First-principles data

compound & space group & system & method & remark & E_form at the VBM (q = +2) [eV] & E_form at the VBM (q = +1) [eV] & E_form at the VBM (q = 0) [eV] \\
\hline
Cu2MgSnS4 & I-42m, #121 & tin-on-magnesium antisite, Δμ at the growth limit of lowest defect ΔH_f & r²SCAN with HSE06 band edges & further charges may be stable & -0.33 & 0.25 & 1.09 \\